[r2SCAN meta-GGA] amorphous indium gallium zinc oxide with an atomic ratio of In:Ga:Zn = 2:3:1, Ga atom (with a share of the trapped electrons; neighbours O at 1.92, 1.92 and 1.93 Å; nearest metal Zn at 2.54 Å; 1.42 Å from the defect) at an O vacancy with one H 2.5 Å away (charge -1; as H on metal; the missing O was bonded to 2 Ga and 1 Zn; the metals nearest to the vacant site are Ga at 1.4 Å, Zn at 1.6 Å, Ga at 2.9 Å, Ga at 3.4 Å and Zn at 3.4 Å) (remark: such values missed their lab check; a learned potential made the glass; metals trap two of the electrons, and in HSE06 such forms are almost never as stable as charge +1): nuclear quadrupole coupling constant C_Q of ⁷¹Ga = -28.6 MHz, quadrupolar asymmetry = 0.62
[HSE06 hybrid DFT] ordered Hf0.5Zr0.5O2 [#7], complex formed by Hf-site Ga and Hf-site Sc, polar orthorhombic phase, Hf and Zr in alternate (001) planes, charge -1, spin 1/2, about C1 symmetry, nucleus: O with 1 Hf at 2.03 Å, 1 Ga at 2.06 Å and 1 Zr at 2.15 Å, 2.52 Å from the atom with the most spin (remark: this charge is never the stable one): oxygen-17 hyperfine interaction tensor eigenvalue closest to zero = -2.05 MHz, ¹⁷O principal hyperfine coupling constant (middle by magnitude) = -2.38 MHz, oxygen-17 hyperfine interaction tensor eigenvalue farthest from zero = -48.2 MHz, core contribution to the ¹⁷O Fermi contact term = 12.8 MHz
[HSE06 hybrid DFT] oxygen vacancy near the a-SiO2/β-Ga2O3(010) interface, 1.5 Å into the amorphous SiO2 from interface 1, at a site bonded to 2 Si (remark: one site in one model): total spin moment in charge state +2 = 0.00 μ_B, smallest Si-Si interatomic distance across the vacant site (charge state +2) = 4.72 Å
[r2SCAN ΔSCF on r2SCAN+rVV10 geometries] α-cristobalite SiO2(101) with 4.9 single silanols per nm², Ni atom (in CHNiO2; bonded to 2 O and C, and to 2 O of the surface) of the adsorbed product of the step O-Ni(C5H5)* + HCOOH → O-Ni(O2CH)* + CpH (earlier: NiCp2 binds at O-H and loses Cp as CpH), coverage 0.61 per nm² (remark: its lab check passed, but had no case like this; its calibration, in a metal, may not carry over; the product may have lower forms; less sure, as electrons probably drifted into a level that the hole pulls down; about the mean of a spin-split line; functionals disagree widely; less sure for a transition metal in a compound): Ni 2p3/2 core ionization energy (relative to the vacuum level of the surface with no adsorbate, calibrated using one experimental peak) = 861.50 eV
[G0W0@ωB97X-D3(BJ)//ωB97X-D3(BJ)] gaseous SbCl3(NMe3), name: trichloro(trimethylamine)antimony: binding energy of occupied level 1, counted from the highest, with levels of like energy grouped = 9.3 eV
[r2SCAN with a full core hole] indium zinc oxide (amorphous, 1 In per 2 Zn), O atom (neighbours Zn at 1.89 Å (which has 4 O), Zn at 1.90 Å (4 O), In at 2.19 Å (5 O); 3.12 Å from the defect) at an O vacancy (charge 0; the missing O was bonded to 2 In and 2 Zn; nearest metals Zn at 1.5 Å, Zn at 1.6 Å, In at 2.3 Å, In at 2.6 Å and Zn at 2.9 Å) (remark: such values missed their lab check; a learned potential made the glass): O K-edge absorption onset shift relative to the same atom without the defect = -0.35 eV, ΔE_centroid (O K-edge XAS, relative to the same atom without the defect) = 0.09 eV
[r2SCAN on HSE06 geometries] HfO2 [#29], complex formed by O-site N and O-site N, charge +3, spin 1/2, on the O site with 3 Hf at a mean 2.10 Å and the O site with 4 Hf at a mean 2.18 Å, about C1 symmetry, nucleus: O with 4 Hf at 2.14 to 2.28 Å, 4.39 Å from the atom with the most spin (remark: the electron may be partly the host's own; the sign means little, as η is near 1): ¹⁷O NQCC = -0.69 MHz
[r2SCAN meta-GGA] 3.0×10²¹ cm⁻³ Mg-doped SiC (polytype 4H, P63mc, C-site dopant fraction 6.25%), periodic array of neutral dopants, site beside 4 Si (quasi-cubic), at the undoped r2SCAN lattice, second-lowest competing form, site symmetry 3m (remark: not checked against measurements): energy relative to the favoured configuration with site symmetry 1 = 0.86 eV, mean bond distance between the magnesium atom and its first neighbours = 2.342 Å, shortest nearest-neighbour bond length at the magnesium atom = 2.250 Å, maximum nearest-neighbour distance of Mg = 2.373 Å, Mg off-center displacement = 0.81 Å
[LAK on r2SCAN geometries] 2H-CdSe (P6₃mc) doped with In at 6.25% of the Cd sites (1.1×10²¹ In per cm³), periodic array of neutral dopants, at the undoped r2SCAN+rVV10 lattice, no spin-orbit coupling (remark: the same calculation in HSE06 missed its lab check; the Fermi level is uncertain): EF − E_VBM = 2.607 eV, blue shift of the absorption edge = 1.220 eV
[r2SCAN with semicore states] gallium zinc oxide (amorphous, 2 Ga per 1 Zn), Ga atom (bonded to 4 O at 1.82 to 1.87 Å), defect-free, quenched sample 6 (remark: such values missed their lab check; a learned potential made the glass): nuclear quadrupole coupling constant C_Q of ⁷¹Ga = 21.1 MHz
[LC-ωPBE-D3(BJ)/SMD//B3LYP-D4] aqueous-phase cleavage of the Si-O bond joining Si(CH3)2(OH) and OSi(OH)3 in a cluster model of a low-k organosilicate by HO2⁻ whose O-O bond is not broken, 3 further explicit waters, etchant at 1 mol/L, associative path (remark: this method missed its lab check): G(reactant complex) − G(separated reactants) at 25 °C = -16.6 kJ mol⁻¹, relative Gibbs energy of TS1 (Si-O bond forming and H transfer, 25 °C, separated reactants taken as zero) = 46.8 kJ mol⁻¹, free energy of the adduct intermediate relative to the isolated reactants at 25 °C = 32.7 kJ mol⁻¹, ΔG(isolated reactants → transition state 2) for cleavage of the Si–O bond at 25 °C = 51.6 kJ mol⁻¹, ΔG of the product complex vs. separated reactants (25 °C) = 3.5 kJ mol⁻¹
[TASK] near-interface P vacancy, HfO2 on In-terminated (001) InP, 2.0 Å into the InP from interface 2, the lower cation-terminated (001) face of InP against HfO2, at a site bonded to 4 In (remark: one site in one model; a metastable level in HSE06; includes a wider rearrangement of the stack; the same calculation in HSE06 missed its lab check): (-1/-2) charge transition level above the VBM of InP = 1.71 eV
[RPBE//rev-vdW-DF2] CH3CCHCCH2* → CH3CCHCCH* + H* on the Al-terminated Ni2Al3(10-11) surface (remark: not checked against measurements): ΔE of reaction with adsorbates at infinite separation = -0.01 eV
[r2SCAN+rVV10] polar orthorhombic (Pca21) ZrO2, (011) film at +1% biaxial strain, uniform polarization reversal with oxygen crossing the cation planes, through Pbcm: cell volume per cation at the saddle point = 33.39 Å3, theoretical Eg (at the transition state) = 4.49 eV
[optB88-vdW//rev-vdW-DF2] reaction Ru(MeCp)2* + O* → Ru(cyclo[C(CH2)CHCHCHCH])(MeCp)* + OH* on Ru(0001) precovered with 7.5 O per nm², 1.59 nm² cell (remark: the same calculation in rev-vdW-DF2 missed its lab check on clean surfaces' barriers; the clean surface's cell may differ in width): change in transition-state energy from the clean surface, with both energies relative to the gas = 0.52 eV
[r2SCAN+rVV10] polar Pca2₁ ZrO2 containing In on 6.25% of cation sites together with compensating O-site vacancies on 1.56% of O sites, (001) film at 0% biaxial strain, one quasi-random Zr30In2O63 cell, uniform polarization reversal with oxygen crossing the cation planes, through Pbcm (remark: not checked against measurements): ferroelectric switching barrier = 147.0 meV per formula unit, E_reversed − E_initial (dopants fixed in place) = 11.1 meV per formula unit, ferroelectric polarization Ps along c, half of the total reversal 2P_s = 67.2 μC cm⁻²